Calculated properties

Within PBEsol on HSE06 geometries, a Ga–Ga defect pair (Ga_Al–Ga_Al) in sapphire (aluminium oxide) (charge +1, spin 1/2, about C1 symmetry) is found to have a combined contribution of all aluminum atoms to the net spin magnetisation of -0.01 electrons, a combined contribution of all gallium atoms to the net spin magnetisation of 0.00 electrons and a combined contribution of all oxygen atoms to the net spin magnetisation of 1.01 electrons.